DFT results

[DFT-HSE06] Rh, (0001) slab, thickness ~13 Å, Ni replacing the outermost Rh atoms: total magnetic moment per atom = 1.2 μ_B/atom
[DFT-HSE06] Mo₃PbO₈ (space group Immm): total magnetic moment per atom = 0.3 μ_B/atom